At the DFT-HSE06 level, the C<sub>Si</sub>–Na<sub>i</sub> center in Si (silicon) (total magnetization (μB): 0 for q = +1, 1 for q = 0) (remark: one charge is never the lowest (negative U); the pair isn't bound at some charges) shows a (+/0) CTL above the VBM of 1.05 eV and a (+/0) CTL below the CBM of 0.10 eV.

At the r²SCAN+rVV10//rev-vdW-DF2 level, splitting of BH<sub>2</sub>OC(CH<sub>3</sub>)(CHC(CH<sub>3</sub>)(O))* on Rh(100) into co-product adsorbates acetylacetonate (acac*) and BH<sub>2</sub>* (acac: acetylacetonate) (remark: the same calculation in rev-vdW-DF2 missed its lab check; further bonds break past the saddle) shows a transition-state energy relative to the gas-phase reactant of -1.99 eV.